First-principles data

When BaPd4In6 [I-42m] is calculated with DFT (r2SCAN), the g(EF) is 0.56 per eV per atom.
We ran r2SCAN+U on FeRhSbO6 [P-31c] and found that its g(EF) is 0.25 per eV per atom.
We ran DFT (r2SCAN) on Ti4ON [I41md] and found that its g(EF) is 0.44 per eV per atom.
When Cu19Ge16 [P1] is calculated with DFT (r2SCAN), the g(EF) is 0.35 per eV per atom.
When Sr3Ga2Ge2 [Immm] is calculated with DFT (r2SCAN), the g(EF) is 0.26 per eV per atom.
We ran DFT (r2SCAN) on ZrCuGa [P63/mmc] and found that its g(EF) is 0.74 per eV per atom.
We ran DFT (r2SCAN) on Ti3Al5 [I4/mmm] and found that its g(EF) is 0.53 per eV per atom.
We ran DFT (r2SCAN) on MgMn2Pd3 [P2/m] and found that its g(EF) is 0.19 per eV per atom.